Simulation summary

r2SCAN run on Sr(IO3)2 in P21 finished: hydrostatic piezoelectric coefficient = 11.5 pC/N, largest piezoelectric shear coefficient = 52.0 pC/N, largest coupling of a shear thickness vibration = 33.4 %
phonons alone in r²SCAN, at 300 K run on tetragonal Si4TcTi in P4/mmm finished: mean free path of electrons at 300 K in r2SCAN = 9.6 nm